{"compound": "amorphous In-Ga-O with In:Ga = 1:2", "system": "In atom (bonded to 5 O and 1 H; to 6 O without the defect; 1.93 Å from the defect) at interstitial H (charge -1; as H on metal; nearest metals Ga at 1.7 Å, In at 1.9 Å, Ga at 3.0 Å, Ga at 3.3 Å and In at 3.3 Å)", "method": "r²SCAN", "remark": "such values missed their lab check, which had only other elements; a learned potential made the glass; usually not the lowest form at this charge", "quadrupole coupling C_Q of ¹¹⁵In [MHz]": -229, "field-gradient asymmetry η": 0.15}
{"compound": "amorphous In-Zn-O with In:Zn = 2:1", "system": "In atom (bonded to 6 O at 2.12 to 2.30 Å), defect-free, quenched sample 3", "method": "r²SCAN with semicore states", "remark": "such values missed their lab check, which had only other elements; a learned potential made the glass; the sign means little, as η is near 1", "quadrupole coupling C_Q of ¹¹⁵In [MHz]": 176}
{"compound": "amorphous mixed oxide of indium, gallium and zinc in the atomic proportions 1:1:4", "system": "In atom (bonded to 5 O; 3.66 Å from the defect) at an O vacancy with one H 2.9 Å away (charge -1; as H on metal; the missing O was bonded to 4 Zn; the metals nearest to the vacant site are Zn at 1.1 Å, Zn at 1.6 Å, Zn at 2.2 Å, Zn at 3.2 Å and Zn at 3.3 Å)", "method": "HSE06 on r²SCAN geometries", "remark": "such values missed their lab check, which had only other elements; a learned potential made the glass; metals trap two of the electrons, and in HSE06 such forms are almost never as stable as charge +1; includes a lasting rearrangement of the glass", "quadrupole coupling C_Q of ¹¹⁵In [MHz]": -255}
{"compound": "amorphous In-Ga-O with In:Ga = 1:1", "system": "In atom (neighbours O at 2.08, 2.15, 2.16, 2.22 and 2.44 Å; H at 1.82 Å; nearest metal Ga at 3.03 Å; 1.82 Å from the defect) at an O vacancy holding one H (charge -1; as H on metal; the missing O was bonded to 3 In and 1 Ga; nearest metals In at 1.6 Å, Ga at 1.7 Å, In at 2.4 Å, In at 2.4 Å and Ga at 3.6 Å)", "method": "r²SCAN", "remark": "such values missed their lab check, which had only other elements; a learned potential made the glass; metals trap two of the electrons, and in HSE06 such forms are almost never as stable as charge +1", "quadrupole coupling C_Q of ¹¹⁵In [MHz]": -297, "field-gradient asymmetry η": 0.59}
{"compound": "amorphous In-Ga-Zn oxide (In:Ga:Zn = 2:1:1)", "system": "In atom (with a share of the trapped electrons; neighbours O at 2.17, 2.18, 2.20, 2.37 and 2.37 Å; nearest metal In at 2.86 Å; 2.74 Å from the defect) at interstitial H (charge -1; as a hydroxyl; nearest metals Zn at 2.6 Å, Ga at 2.7 Å, In at 2.7 Å, In at 2.7 Å and Zn at 3.1 Å)", "method": "LAK on r²SCAN geometries", "remark": "such values missed their lab check, which had only other elements; a learned potential made the glass; it may ionize in a larger cell; metals trap two of the electrons, and in HSE06 such forms are almost never as stable as charge +1", "quadrupole coupling C_Q of ¹¹⁵In [MHz]": 203, "field-gradient asymmetry η": 0.76}
{"compound": "amorphous In-Zn oxide (In:Zn = 1:5)", "system": "In atom (bonded to 5 O; to 6 O without the defect; 3.99 Å from the defect) at an O vacancy holding one H (charge +1; as H on metal; the missing O was bonded to 4 Zn; nearest metals Zn at 1.9 Å, Zn at 1.9 Å, Zn at 2.1 Å, Zn at 2.6 Å and Zn at 3.2 Å)", "method": "HSE06 on r²SCAN geometries", "remark": "such values missed their lab check, which had only other elements; a learned potential made the glass", "quadrupole coupling C_Q of ¹¹⁵In [MHz]": -214}
{"compound": "amorphous mixed oxide of indium, gallium and zinc in the atomic proportions 5:1:3", "system": "In atom (bonded to 5 O; 3.30 Å from the defect) at an O vacancy holding one H (charge -1; as H on metal; the missing O was bonded to 2 In and 2 Zn; nearest metals Zn at 1.7 Å, Zn at 2.0 Å, In at 2.3 Å, In at 2.4 Å and Ga at 3.5 Å)", "method": "LAK on r²SCAN geometries", "remark": "such values missed their lab check, which had only other elements; a learned potential made the glass; it may ionize in a larger cell; metals trap two of the electrons, and in HSE06 such forms are almost never as stable as charge +1", "quadrupole coupling C_Q of ¹¹⁵In [MHz]": 233}
{"compound": "amorphous mixed oxide of indium, gallium and zinc in the atomic proportions 5:1:6", "system": "In atom (bonded to 6 O; 3.94 Å from the defect) at an O vacancy holding one H (charge -1; as H on metal; the missing O was bonded to 4 Zn; nearest metals Zn at 1.8 Å, Zn at 1.9 Å, Zn at 2.1 Å, Zn at 2.1 Å and Ga at 3.5 Å)", "method": "HSE06 on r²SCAN geometries", "remark": "such values missed their lab check, which had only other elements; a learned potential made the glass; it may ionize in a larger cell; metals trap two of the electrons, and in HSE06 such forms are almost never as stable as charge +1", "quadrupole coupling C_Q of ¹¹⁵In [MHz]": 153}